First-principles data

## dimerized silicon (100)-(2×1) whose dimers each carry one hydrogen atom and one NH$_2$ group, the latter always on the same side of the row, reaction N-H* + SiH(NMe2)3 → N-SiH(NMe2)2* + HNMe2 (first ligand exchange), 1.18 nm² cell
r2SCAN+rVV10 results
remark: this method missed its lab check on barriers
barrier height ΔE‡ referenced to the adsorbed reactant state: 1.22 eV
E$_{TS}$ relative to the separated reactants: 0.58 eV
activation barrier for the reverse reaction, starting from the adsorbed products: 1.33 eV
overall E$_a$ (max. rise from any state to a later state, incl. desorption): 1.22 eV

## amorphous SiO$_2$ film surface with an areal OH density of 4.1/nm², reaction O-H* + Hf(MeCp)2Me(OMe) → O-Hf(MeCp)2(OMe)* + CH4 (Hf(MeCp)2Me(OMe) = methoxo(methyl)bis(methylcyclopentadienyl)hafnium), 1.45 nm² cell
ωB97M-V//r2SCAN+rVV10 results
remark: r2SCAN+rVV10 missed its lab check on barriers; a lower path may exist; one patch of a glass that a learned potential made; the reference surface relaxed to a lower form; the slab has a lower form
transition-state energy relative to the adsorbed state: 1.00 eV
TS energy relative to separated reactants: -0.61 eV

## β-Si$_3$N$_4$(0001) terminated with 6.0 NH$_2$ and 6.0 NH groups per nm², reaction N-H* + Ta(NtBu)(NEt2)3 → N-Ta(NtBu)(NEt2)2* + HNEt2 (first ligand exchange), 1.50 nm² cell
HSE06-D3(BJ)//r2SCAN+rVV10 results
remark: r2SCAN+rVV10 missed its lab check on barriers
forward reaction barrier from the adsorbed state: 1.41 eV
transition state energy with respect to the isolated reactants: 0.35 eV
E$_a$,rev (from adsorbed products): 0.59 eV

## clean Si(001)-(2×1) apart from the reaction site, reaction I* + H* → HI(g) (recombinative desorption) at the two atoms of one dimer (Si-I and Ge-H), 2.36 nm² cell
RPBE//r2SCAN+rVV10 results
remark: r2SCAN+rVV10 missed its lab check on barriers; no saddle was found
reaction barrier: 1.86 eV